C8H18N2O4 (space group C2/m, monoclinic), at 1 GPa | rVV10 | theoretical Eg^dir 4.800 eV
silver cobalt iodide Ag2CoI4 (space group P-42m, tetragonal), up-up-down magnetic order | rVV10 | magnetic moment 0.14 μB per atom